Within r2SCAN, TiAg3Cl6 [P-31c] is found to have a calculated density of 4.12 g/cc, an E_hull (compound itself excluded from the hull) of 36 meV per atom and an atomization energy per atom of 3.25 eV per atom.
Within r2SCAN+rVV10, CaMgS2 [Fd-3m] is found to have a hole effective mass in the lightest direction of 1.10 m_e, a mh* along the heaviest direction of 1.10 m_e, an abs(Ev↑ − Ev↓) of 0.00 eV and an energy separation to the next band at the valence band maximum of 0.00 eV.
In2CdS4 [Fd-3m] was studied in r2SCAN, where its hydrogenic acceptor binding energy equals 154.01 meV, its acceptor Bohr radius equals 3.7 Å, its shallow-donor binding energy in the hydrogenic effective-mass approximation equals 13.25 meV, its aB* of a hydrogen-like donor equals 42.9 Å and its static dielectric constant for point-charge screening equals 12.6.
La2NF [I41/amd] was studied in r2SCAN, where its volume equals 18.1 Å³ per atom.
Within PBE0, reidite-type HfSiO4 is found to have a theoretical energy gap of 7.50 eV. Experimentally, HfSiO4 (amorphous) has a band gap of 6.0 eV.
Within r2SCAN, Mg2Ti3Pt23 [R-3m] is found to have a heat of formation of -0.59 eV per atom.
BiAg2Ba7 [Cmc21] was studied in r2SCAN+rVV10, where its heat of formation equals -0.38 eV per atom.
Within r2SCAN, CoCaN [P4/mmm] is found to have a magnetic moment of 0.00 μ_B/atom.
Ti3K2Te4 [C2/m] was studied in r2SCAN+rVV10, where its heat of formation equals -0.79 eV per atom.
Ir6W [P63/m] was studied in r2SCAN, where its volume equals 14.4 Å³ per atom.
Within r2SCAN, WO3 [P212121] is found to have a theoretical energy gap of 3.23 eV. In the lab, WO3 (phase not stated) shows a band gap of 2.8 eV (orthorhombic).
WMo2Se6 [Cmcm] was studied in r2SCAN, where its volume equals 21.7 Å³ per atom.
Within r2SCAN, Zr5H6S4 [I4/mmm] is found to have a modulus of rigidity of 38 GPa and a Young's modulus E of 103 GPa.
Zr3SiB4 [P-6m2] (element: Si) was studied in r2SCAN, where its surface energy γ of the lowest-energy face in its most stable termination equals 2.69 J/m^2, its work function ϕ of the energetically favoured termination of the easiest-to-form crystal face equals 4.92 eV and its top-view Si coverage of the most stable facet equals 78 %.
Ir3CsO6 [Cmcm] was studied in r2SCAN, where its volume equals 17.5 Å³ per atom.
Within r2SCAN, the (101) face of MnP-type RhAs is found to have a vacuum work function of 5.11 eV.